First-principles data

PBEsol predicts that CaO2 (calcium peroxide) (space group C2/c) has a softest optical mode frequency at q = 0 (negative if unstable) of 167.1 cm-1, a directionally averaged lattice thermal conductivity κ_L at 300 K of 12.25 W m⁻¹ K⁻¹ and an average lattice thermal conductivity of the isotopically pure crystal at 300 K of 12.43 W m⁻¹ K⁻¹.
WC predicts that V3Pd2 (space group I4/mmm) has an average DOS within approximately ±0.2 eV of the Fermi level of 0.930 states/eV per atom.
PET-OMAD-S (machine-learned potential) gives B1 indium monoselenide (+3% uniaxial strain along [001], other dimensions held) a strain energy of 5.162 meV/atom and a uniaxial tensile stress (negative in compression) of 2.073 GPa.
PBEsol predicts that Be3PbS3Se (space group P3m1) has a mean atomic volume of 18.5 Å³/atom.
r2SCAN predicts that VCu2 (space group P6/mmm) has a mean atomic volume of 11.9 Å³/atom.
r2SCAN gives fcc silver a resistivity ρ at 300 K of 1.8 micro-ohm cm. Experiment gives it a resistivity of 1.59 μΩ cm (cubic, 293 K).
HSE06 predicts that LuSeO3F (space group P21/m) (on the lattice of InSeO3F) has a calculated energy band gap of 5.20 eV.
r2SCAN gives La2RuPd (space group P4/mmm) a calculated energy band gap of 0.00 eV.
MS0 gives Ba3OTe2 (space group P-3m1) an E_f of -2.02 eV atom⁻¹.
PBEsol gives Ir2B3 (space group P63/mmc) a mean atomic volume of 10.1 Å³/atom.
r2SCAN+D3(BJ) gives BaIBr (space group F-43m) a highest phonon frequency at q = 0 for the cell used in the calculation of 103.4 cm-1 and a formation energy referenced to the Fm-3m phases of BaI2 and BaBr2 of 28.99 meV/atom.
PBEsol gives KAgO (space group P4/nmm) an E_f of -0.49 eV atom⁻¹.
WC predicts that RbNaZnF6 (space group P312) (remark: doubtful: a missing or small moment may come from starting with too little spin, or none) has a calculated energy band gap of 0.00 eV.
r2SCAN gives La2PtGe (space group Amm2) a mean atomic volume of 26.5 Å³/atom.
HSE06 predicts that Sr3PBr3 (space group Pm-3m) (remark: without LO-TO splitting) has a highest Γ-point phonon frequency of 193 cm-1.
BEEF-vdW gives FrAu3S2 (space group C2/m) a mean atomic volume of 34.8 Å³/atom.
HSE06 predicts that AlB3N3Sb (space group R3m) (on the lattice of AlB3N3As) has an average DOS within approximately ±0.2 eV of the Fermi level of 0.126 states/eV per atom.
PET-OMAD-S (machine-learned potential) gives TaTiMo2P4 (space group Pmm2) a softest optical mode frequency at q = 0 (negative if unstable) of 128.8 cm-1.
r2SCAN predicts that La4Ru4SiGe3 (space group I4mm) has a crystal density of 7.565 g cm⁻³, a ⟨d_NN⟩ of 2.665 Å, a cell parameter a of 6.103 Å, a c-axis lattice parameter of 14.21 Å, an average bond length from Ge to its 4 closest atoms of 2.518 Å and an average bond length from Si to its 4 closest atoms of 2.423 Å.
HISS gives CsCl-type CoFe (+1.2% biaxial strain in the (110) plane) (remark: without LO-TO splitting) a highest Γ-point phonon frequency of 287 cm-1.
r2SCAN predicts that Mg2ScNi3 (space group P4/mmm) has an E_f of -0.22 eV atom⁻¹.
HSE06 gives SrMgS2O8 (space group R-3) a calculated direct band gap of 8.264 eV.
PBEsol gives TiTaWAl (space group Pmmm) a mean atomic volume of 16.0 Å³/atom.
PET-MAD-S 1.6 (machine-learned potential) predicts that SrTiPt2Ga (space group I-4m2) has a G_H of 34.50 GPa, a VRH-averaged elastic modulus E of 92.94 GPa, a second-order elastic constant C11 of 133.2 GPa, a second-order elastic constant C12 of 78.01 GPa, a second-order elastic constant C13 of 87.21 GPa and a second-order elastic constant C33 of 141.5 GPa.